DFT results

Calculations on the (010) surface of Ba2CN2I2 [C2/m] (9.5 Å film) with r²SCAN+SOC yield an electron affinity (EA) of 1.49 eV. Calculations on the (11-20) facet of AlBiS₂ [R-3m, #166] (film 7.0 angstroms in thickness) with HSE06 yield an electron affinity (EA) of 4.23 eV. With HSE06, we obtain for the (010) facet of ordered K₀.₅Na₀.₅C [Pnma, #62] (film 8.2 angstroms in thickness) an electron affinity (EA) of 0.88 eV. With r2SCAN, we obtain for the (110) facet of Na₂LiCoH₆ [Fm-3m, #225] (film 9.9 angstroms in thickness) an electron affinity (EA) of 2.53 eV. Calculations on the (010) facet of ordered SnS₀.₅Te₀.₅ [Pmc2₁, #26] (film 9.2 angstroms in thickness) with r2SCAN yield an electron affinity (EA) of 4.09 eV. Calculations on the (001) facet of perovskite calcium titanate [Pnma, #62] (film 8.0 angstroms in thickness) with HSEsol yield an electron affinity (EA) of 3.46 eV. Calculations on the (010) surface of MgPb3S3Se [Cm] (4.1 Å film) with HISS yield an electron affinity (EA) of 2.65 eV. With PBEsol, we obtain for a (010) film of SrWO4 (about 12 Å thick (on the ordered crystal's own axes)) an electron affinity (EA) of 3.00 eV. With AM05, we obtain for the (010) surface of BaScCuSe3 [P21/m] (8.0 Å film) an electron affinity (EA) of 2.91 eV. Calculations on the (11-20) facet of Ga₄BP₅ [R3m, #160] (film 7.4 angstroms in thickness) with PBEsol yield an electron affinity (EA) of 4.38 eV. Calculations on the (100) surface of Ba2YTaO6 [I4/m] (5.9 Å film) with r2SCAN yield an electron affinity (EA) of 1.12 eV. Calculations on the (010) surface of Ga2MnWO8 [Cmmm] (10.0 Å film) with PBEsol yield an electron affinity (EA) of 6.31 eV. With HSE06, we obtain for the (001) facet of Sr₂SiF₈ [C2/m, #12] (film 13.1 angstroms in thickness) an electron affinity (EA) of 0.49 eV. With PBEsol, we obtain for the (11-20) facet of FrKCl₂ [R-3m, #166] (film 11.7 angstroms in thickness) an electron affinity (EA) of 1.52 eV. With PBEsol, we obtain for the (11-20) facet of MgHfAs₂ [R3m, #160] (film 3.8 angstroms in thickness) an electron affinity (EA) of 4.49 eV. Calculations on the (100) facet of Cs₂CaI₄ [I4/mmm, #139] (film 15.1 angstroms in thickness) with HSE06 yield an electron affinity (EA) of 1.57 eV. With r²SCAN+D3(BJ)-ATM, we obtain for a sheet of Zr2S3Se an electron affinity (EA) of 5.25 eV. Calculations on the (110) surface of ScTaCo2Bi2 [Pmn21] (7.7 Å film) with HSE03+SOC yield an electron affinity (EA) of 3.50 eV. Calculations on the (100) facet of LiSrBi [Pnma, #62] (film 16.2 angstroms in thickness) with MVS yield an electron affinity (EA) of 2.61 eV. Calculations on the (001) facet of silver antimony sulfide [P2/c, #13] (film 10.8 angstroms in thickness) with SCAN yield an electron affinity (EA) of 4.02 eV. With r2SCAN, we obtain for the (001) surface of InGaAl2O6 [C2/c] (7.8 Å film) an electron affinity (EA) of 5.02 eV. With LDA, we obtain for the (10-10) facet of lead selenide [P6₃/mmc, #194] (film 10.9 angstroms in thickness) an electron affinity (EA) of 4.72 eV. Experimentally, PbSe (Fm-3m) has an electron affinity of 4.2 eV. With r²SCAN+D3(BJ), we obtain for a sheet of HgPtCl6 [C2/m] (2 layers) an electron affinity (EA) of 5.49 eV. Calculations on the (100) surface of BaSr2O3 [Immm] (9.2 Å film) with HISS yield an electron affinity (EA) of 0.95 eV. Calculations on the (100) facet of CdHg₄S₂Se₃ [I-4m2, #119] (film 8.5 angstroms in thickness) with PBEsol yield an electron affinity (EA) of 4.74 eV. Calculations on the (001) facet of lead sesquioxide [Pnma, #62] (film 8.8 angstroms in thickness) with r2SCAN yield an electron affinity (EA) of 4.19 eV. With LDA, we obtain for the (10-10) facet of Ti₂SnO₆ [P-31m, #162] (film 13.0 angstroms in thickness) an electron affinity (EA) of 5.30 eV. Calculations on an atomically thin sheet of PoSbBr [P3m1, #156] (2-layer stack) with rVV10 (remark: doubtful) yield an electron affinity (EA) of 6.29 eV. Calculations on the (11-20) surface of Be2Zn3Se5 [R3m] (5.8 Å film) with PBEsol yield an electron affinity (EA) of 4.03 eV. Calculations on the (10-10) facet of cesium hexachloroplumbate(IV) [P-3m1, #164] (film 6.3 angstroms in thickness) with PBEsol yield an electron affinity (EA) of 4.74 eV. Calculations on an atomically thin sheet of InClBr₂ [C2, #5] (3-layer stack) with r²SCAN+D3(BJ) yield an electron affinity (EA) of 4.25 eV. Calculations on the (100) facet of AgZn₂BO₄ [I-42m, #121] (film 11.8 angstroms in thickness) with LAK yield an electron affinity (EA) of 5.57 eV.